Computed values

crystal, system, method, remark, "computed first moment of the majority-spin Mn d-derived in-gap band, measured from the VBM [eV]", "computed bottom of the majority-spin Mn d level in the gap, above the valence band edge [eV]", computed upper edge of the majority-spin manganese d level in the band gap above the valence-band maximum [eV], percent occupancy of the majority-spin Mn d level in the forbidden gap [%], fraction on Mn of the majority-spin Mn d level in the gap [%]
2H-stacked WS₂ (P63/mmc) in which manganese substitutes for 4.17% of the tungsten atoms (impurity density 7.7×10²⁰ cm⁻³), "layered bulk, q = 0 dopants in a periodic supercell, cell fixed at the host r2SCAN+rVV10 lattice, dopant site mm2, spin-orbit coupling not included", LAK on r2SCAN+rVV10 geometries, "not checked against measurements; another form is close in energy, and other methods may prefer it; the valence band edge is ill-defined", 0.79, 0.63, 0.91, 0.0, 51